| Crystal | System | Theory | Remark | Result |
|---|---|---|---|---|
| model Ru native oxide: disordered RuO₂ overlayer on Ru(0001), 3.8 OH per nm² | reaction O-H* + MoO2Br2 → O-MoO2Br* + HBr, 10 Pa gas pressure, 1.57 nm² cell | transition-state theory on r²SCAN+rVV10 | this method missed its lab check on sticking probabilities; includes a change of the surface's moments; one patch of a glass that a learned potential made; the adsorbed molecule has a nearly broken bond | Arrhenius activation energy of the reaction from the adsorbed state at 250 °C 1.11 eV; log10 of the first-order pre-exponential factor for reaction of the adsorbed species in s⁻¹ at 250 °C 13.6; log10 of the rate constant from the adsorbed state in s⁻¹ at 250 °C 2.8 |
| Si₀.₅Ge₀.₅(100) with OH on each dimer's Si and H on its Ge, on alternate sides of the row | MoCl5 adsorbed on a full inhibitor layer of (dimethylamino)trimethylsilane (bound by SiMe3(NMe2) + H* → SiC3H9* + C2H7N; 3.3 per nm²), less one molecule per cell,, 1.22 nm² surface unit cell | HSE06-D3(BJ)//r²SCAN+rVV10 | not checked against measurements; an electron may have moved between the precursor and the surface; its electronic state is in doubt; one random arrangement of the alloy | non-dissociative adsorption energy (negative if bound) -1.13 eV |
| amorphous HfO2 with 6.7 OH per nm² | reaction O-H* + HfCp(OMe)3 → O-Hf(C5H5)(OMe)2* + MeOH (HfCp(OMe)3 = (cyclopentadienyl)trimethoxohafnium) at a full inhibitor layer of butanethiol (bound by BuSH + OH* → C4H9S* + H2O; 3.3 per nm²), less one molecule per cell,, 1.19 nm² cell, gas at 10 Pa | transition-state theory on HSE06-D3(BJ)//r²SCAN+rVV10 | not checked against measurements; one patch of a glass that a learned potential made; with estimated vibrations | Arrhenius activation energy of the reaction from the adsorbed state at 250 °C 0.65 eV; log10 of the rate constant from the adsorbed state in s⁻¹ at 250 °C 6.8; log10 of the reverse rate constant in s⁻¹ at 250 °C 12.8; log10 of the probability of reaction per gas-surface collision at 250 °C -0.5 |
| bare W(110) slab | reaction Mo(cht)(CO)3 → Mo(cht)(CO)2* + CO* (Mo(cht)(CO)3 = tricarbonyl(cycloheptatriene)molybdenum) at a full inhibitor layer of ethanol (bound by EtOH → C2H5O* + ½ H2; 6.7 per nm²), less one molecule per cell,, 1.48 nm² surface unit cell | r²SCAN+rVV10 | not checked against measurements; the reference layer relaxed to a lower form | reaction energy from the separated reactants to the adsorbed products -0.80 eV |
| amorphous Al₂O₃ with 7.2×10¹⁴ OH/cm² | reaction O-H* + MoO2Cl2 → O-MoO2Cl* + HCl at a full inhibitor layer of pinacolborane (bound by HBpin + H* → BC6H12O2* + H2; 2.7 per nm²), 1.11 nm² surface unit cell | optB88-vdW//r²SCAN+rVV10 | not checked against measurements; from a constrained structure, not a true saddle; one patch of a glass that a learned potential made; the slab has a lower form | ΔE_TS (vs. separated reactants) 0.33 eV; barrier height measured from the adsorbed state 1.10 eV |
| bare TiN(100) | reaction [C2H5S2]* + MoCl5 → Cl* + [C2H5S2]MoCl4* at a full inhibitor layer of 1,2-ethanedithiol (bound by ethanedithiol → C2H5S2* + ½ H2; 3.4 per nm²), 1.78 nm² cell | r²SCAN+rVV10 | the reference layer relaxed to a lower form | Mo–S distance between the reacting atoms in the transition state 3.34 Å; Cl–Ti distance between the reacting atoms in the transition state 3.89 Å; Mo–Cl distance between the reacting atoms in the transition state 2.33 Å |
| Cu(100), with half a layer of Cl in fourfold hollows (c(2×2)) | reaction HfCl4 → HfCl4 (which only trades Cl with the surface, and is left with no bond to it), 1.01 nm² cell | r²SCAN+rVV10 | - | Hf–Cl separation at the saddle point for the bond that breaks 2.51 Å; lower bound on ν_imag of the transition state 21 1/cm; ZPE correction to E_TS (reference: separated reactants) 0.02 eV |
| amorphous SiO2 with 4.1 OH per nm² | bis(N,N'-diisopropylacetamidinato)cobalt adsorbed on a full inhibitor layer of (dimethylamino)trimethylsilane (bound by SiMe3(NMe2) + H* → SiC3H9* + C2H7N; 2.8 per nm²), 1.45 nm² cell, gas at 10 Pa | transition-state theory on rev-vdW-DF2//r²SCAN+rVV10 | not checked against measurements; one patch of a glass that a learned potential made; the slab has a lower form; with estimated vibrations | common logarithm of the fraction of sites occupied by the intact molecule at equilibrium at 250 °C, disregarding reactions -9.9 |